crystal & symmetry & system & method & remark & result \\
\hline
Cs$_2$CuF$_6$ & No. 139 & (100)-oriented surface, outermost layer 2 F, subsurface Cs$_2$CuF$_2$ & r²SCAN & - & moment within spheres of topmost atoms (Cu) 0.48 μB \\
TiTa5C4 & C2/m & (20-1) surface, ending in half a plane of Ta over 2 C & r²SCAN & - & tensile surface stress averaged over directions 3.5 N/m \\
Pt2 S6 Sn1 & C2/m, monoclinic & substitutional samarium impurity at the platinum site & r2SCAN+rVV10 with HSE06 band edges & further charges may be stable & unpaired electrons outside 4f shells (charge 0) 1; unpaired electrons outside 4f shells (charge -1) 0.00 \\
SrBi2Nb2O9 & Cmc21 & interstitial H & r2SCAN with HSE06 band edges & - & transition level above valence band (+1/0) 3.39 eV; transition level below conduction band (+1/0) 0.25 eV \\
CaCdSn$_2$Se$_4$ & No. 10 & Dy$_\text{Ca}$, growth conditions most conducive to defect formation & r2SCAN+rVV10 with HSE06 band edges & - & formation energy with Fermi level in mid gap -0.18 eV \\
Ba$_2$CaCu$_2$HgO$_6$ (Hg1212) & - & (001)-oriented surface, outermost layer Hg, subsurface O, from the bulk band edges & HSE06 & - & ionization potential 5.01 eV \\
bromellite (BeO) & - & B$_\text{Be}$ & HSE06 & B_Be(-4) can rearrange into a lower defect; B_Be(-4) may not be converged & transition level above valence band (-3/-4) 8.71 eV; transition level below conduction band (-3/-4) 0.87 eV \\
YSnF7 & P21/c & Sn on Y's site & HSE06 & - & transition level above valence band (+1/0) 4.95 eV; transition level below conduction band (+1/0) 2.72 eV; transition level above valence band (0/-1) 5.04 eV; transition level below conduction band (0/-1) 2.63 eV \\
SnO & P4/nmm & Ar migration by the interstitial mechanism, tetragonal, charge 0 & r²SCAN & The lowest form's or the saddle's largest moves, in the smaller cell and then in HSE06, add up to over 0.8 Å, so HSE06's value is less sure & migration barrier (within the (0 0 1) plane) 0.13 eV; upper bound on the migration barrier (in all three dimensions) 1.53 eV \\
ScPSe3S & P-1 & S vacancy & r2SCAN+rVV10 with HSE06 band edges & further charges may be stable & emission width at 300 K (electron capture at charge +2) 0.38 eV \\
chalcopyrite AgGaS$_2$ & - & F$_\text{S}$, growth conditions most conducive to defect formation & r2SCAN with HSE06 band edges & - & formation energy with Fermi level at valence band top (charge +1) 0.05 eV; formation energy with Fermi level at valence band top (charge -1) 3.34 eV \\
C$_6$H$_8$CdN$_{10}$O$_4$ & No. 15 & (001)-oriented surface, outermost layer H, subsurface H, C, a half layer of N, O, CNH, C, 2 N and H & r2SCAN+rVV10 & - & cleavage energy 27.4 meV/Å²; empty surface states below conduction bottom 0.19 eV; tensile surface stress averaged over directions 0.1 N/m \\
Ti$_2$RhIrAs$_2$ & No. 6 & H$_\text{i}$, growth conditions most conducive to defect formation & r2SCAN with HSE06 band edges & - & formation energy with Fermi level at valence band top (charge +1) 1.12 eV; formation energy with Fermi level at valence band top (charge 0) 2.73 eV; formation energy with Fermi level at valence band top (charge -1) 3.27 eV \\
stibiocolumbite (NbSbO$_4$) & - & H$_\text{i}$ & r2SCAN with HSE06 band edges & - & transition level above valence band (+1/-1) 2.99 eV; transition level below conduction band (+1/-1) 0.73 eV \\
bixbyite In$_2$O$_3$ & No. 206 & (V$_\text{O}$ + V$_\text{O}$) complex & HSE06 & - & transition level above valence band (+4/+2) 1.53 eV; transition level below conduction band (+4/+2) 1.08 eV \\
ZnInF$_3$ & No. 63 & (041)-oriented surface, outermost layer In, subsurface F, F and Zn, from the bulk band edges & r2SCAN+rVV10 & - & electron affinity 4.29 eV \\
C$_9$H$_{11}$Cd$_2$NO$_{13}$ & No. 2 & (001)-oriented surface, outermost layer a half layer of H, subsurface H$_2$O & r2SCAN+rVV10 & - & surface energy 0.42 J/m² \\
Mg3Al2Si3O12 & Ia-3d & P on Si's site, in the growth that favours it most & r2SCAN with HSE06 band edges & - & formation energy with Fermi level at valence band top (charge +1) -3.62 eV; formation energy with Fermi level at valence band top (charge 0) 2.16 eV; formation energy with Fermi level at valence band top (charge -1) 8.41 eV \\
C6H7NO2S & Pc & H vacancy, site 2a at 0.93 0.14 0.53, in equilibrium with the phases into which the crystal would decompose & r2SCAN+rVV10 with HSE06 band edges & - & formation energy with Fermi level at valence band top (charge +1) 2.15 eV; formation energy with Fermi level at valence band top (charge 0) 2.25 eV; formation energy with Fermi level at valence band top (charge -1) 5.84 eV \\
diamond-cubic Si & - & Al$_\text{i}$ migration, q=+1 & r²SCAN & - & migration barrier (at least along [1 0 -1]) 1.31 eV \\
4H-SiC & - & La$_\text{Si}$, crystallographic site 2a located at 0, 0, 0 & HSE06 & - & emission width at 300 K (electron capture at charge 0) 0.45 eV \\
Y$_6$GaBi$_2$ & No. 189 & (10$\bar{1}$0)-oriented surface, outermost layer Y, subsurface Bi & r2SCAN+rVV10 & - & outer atoms move out from slab middle (Y) -0.24 Å \\
HfO2 & Pca21 & N on O's site next to Y on Hf's site & HSE06 & N_O–Y_Hf(+4) has rearranged away from the named sites; N_O–Y_Hf(+4) may not be converged & net spin moment (charge +4) 0 μB \\
Ti9O17 & P-1 & (001) surface, ending in O over Ti2O & r2SCAN+U & - & mean surface energy 1.29 J/m²; mean tensile surface stress averaged over directions 1.7 N/m \\
AuPO4 & C2/c & (110) surface, ending in half a plane of Au over 2 O, from the bulk band edges & HSE06 & - & electron affinity 5.45 eV \\
Rb$_2$SnTe$_5$ & No. 140 & (101)-oriented surface, outermost layer a half layer of RbTe, subsurface Te, from the bulk band edges & r2SCAN+rVV10 & - & ionization potential 4.39 eV \\
β-Ga$_2$O$_3$ & - & neutral V$_\text{O}$ (on the site with bonds of Ga 1.84, Ga 1.84, Ga 1.94 Å), q=0 & CCSD(T) embedded in RPA+ & this method missed its lab check & formation energy (against half a free O2 molecule) 4.82 eV \\
α-quartz SiO$_2$ & - & (F$_\text{O}$ + F$_\text{i}$) complex & r²SCAN & - & metastable transition level above valence band (-1/-2) 5.16 eV \\
Ba$_4$Bi$_2$O & No. 107 & V$_\text{Ba}$, 4b site (0, 0.5, 0.16) & r2SCAN+rVV10 with HSE06 band edges & further charges may be stable & unpaired electrons (charge -1) 1; unpaired electrons (charge -2) 0.00 \\
CaTi$_5$O$_{11}$ & No. 62 & (010)-oriented surface, outermost layer O, subsurface O and Ti$_2$O & r²SCAN & - & outer atoms move out from slab middle (O) 0.03 Å \\
RhSbP & No. 14 & Se$_\text{P}$, growth conditions most conducive to defect formation & r2SCAN with HSE06 band edges & further charges may be stable & formation energy with Fermi level in mid gap 0.45 eV \\
BaSr2O3 & P-3m1 & O vacancy, site 2d at 1/3 2/3 0.82 & r2SCAN with HSE06 band edges & further charges may be stable & zero phonon line (hole capture at charge +1) 2.48 eV; relaxation energy (hole capture at charge +1) 0.69 eV; mean phonon energy (hole capture at charge +1) 40 meV; lower bound on the Huang Rhys factor (hole capture at charge +1) 17.4; classical barrier to nonradiative capture (hole capture at charge +1) 1.16 eV; emission peak if radiative (hole capture at charge +1) 1.79 eV \\